Calculated properties

We ran hybrid DFT (HSE06) on orthorhombic Mg3P16Te3 in Pmn21 and found that its theoretical lowest direct bandgap is 1.09 eV and its theoretical E_g (with SOC) is 1.09 eV.
We ran anisotropic Eliashberg theory in r2SCAN on cubic yttrium magnesium oxide Y3MgO in Pm-3m and found that its anisotropic Eliashberg T_c (r2SCAN, with any spin-orbit correction) is 0.0 K.
When Li5Ca2Mg5C6P6 in P3m1 is calculated with DFT (r2SCAN), the density ρ is 2.06 g/cm^3, the cohesive energy is 4.31 eV per atom and the electronic density of states at the Fermi level N(E_F) is 0.093 per eV per atom.
We ran hybrid DFT (HSE06) on monoclinic barium yttrium aluminum oxide Ba2YAlO5 in P21/c and found that its theoretical lowest direct bandgap is 5.37 eV.
We ran hybrid DFT (HSE06) on tetragonal Ag2BeSiO4 in I-4 and found that its theoretical E_gap is 2.65 eV.
When VPt3 in P63/mmc is calculated with DFT (r2SCAN), the modulus of rigidity (G) is 76 GPa and the E is 208 GPa.
We ran phonons alone in r2SCAN, at 300 K on monoclinic scandium oxide Sc5O7 in C2/m and found that its electronic mean free path ℓ at T = 300 K calculated with r²SCAN is 7.0 nm.
When Ba3Ir in Cmcm is calculated with rev-vdW-DF2, the magnetic moment per atom is 0.00 Bohr magnetons per atom.
When a (110) slab of tetragonal CuBe2 intermetallic in I4/mmm is calculated with DFT (r2SCAN), the surface energy γ is 1.94 J m-2.
When the (201) FeSi-type PtGa surface is calculated with DFT (r2SCAN), the surface energy γ is 1.34 J m-2.
When tetragonal SrCu2Ga8 intermetallic in I4/mmm is calculated with DFT (r2SCAN), the magnetic moment per atom is 0.00 Bohr magnetons per atom.
We ran DFT (r2SCAN) on the (112) tetragonal magnesium silver phosphide Mg5Ag2P4 surface in I-42m and found that its surface energy γ is 0.67 J m-2.
When the (103) tetragonal In4As3Te surface in I-42m is calculated with r2SCAN+rVV10, the surface energy γ is 0.57 J m-2.
We ran r2SCAN+rVV10 on TlSn2Br5 in P21/c and found that its bulk modulus B is 15 GPa.
We ran r2SCAN, from the optical spectrum on trigonal Hf4C3Cl2 in P-3m1 and found that its free-carrier plasma energy is 3.09 eV.
We ran r2SCAN+U on monoclinic Mn3H2F8 in C2/m and found that its formation energy per atom is -2.55 eV per atom.